1. YSc5N6 [P2/m]: r2SCAN lattice constant a 5.611 Å, lattice constant b 3.238 Å, lattice constant c 7.931 Å
2. NiCu2Al(110) surface [F-43m], slab thickness = 8.1 Å: r2SCAN surface energy 1.8 J/m²
3. hafnium disulphide [P63/mmc], two-dimensional (2D) nanosheet, 2-layer-thick film: r2SCAN ionization potential 6.9 eV
4. tantalum monocarbide, thin film exposing the (001) face, roughly 13 Å in thickness, outermost Ta sites occupied by Mo: PBEsol work function 4.3 eV
5. ZrSiC2 [P3m1]: HSE06@PBE calculated widest gap near the Fermi level 1.514 eV, calculated gap between filled and empty levels 1.514 eV
6. NbVO5(010) surface [Cm], slab thickness = 5.5 Å: PBE0+D3(BJ)-ATM ionization potential 8.0 eV
7. L10 NiCu [P4/mmm], (110) surface, 3.5 Å film: LDA (remark: doubtful: it includes the strain energy of another functional's geometry) surface energy 2.4 J/m²
8. Mo3Se5S, two-dimensional (2D) nanosheet: PBE (remark: doubtful) ionization potential 5.5 eV
9. In2AsP [Cm]: PBE energy of mixing from InP and InAs in the P63mc structure 6.627 meV/atom
10. TiFeB2(110) surface [Pmn21], slab thickness = 8.0 Å: r2SCAN (remark: not the ground state; doubtful: it includes the strain energy of another functional's geometry) surface energy 3.2 J/m²
11. InTe, neutral In vacancy in a sheet, 36-atom cell: PBEsol work function 5.3 eV
12. In6P5As [C222]: PET-OMat-S (machine-learned potential) energy of formation -0.2 eV per atom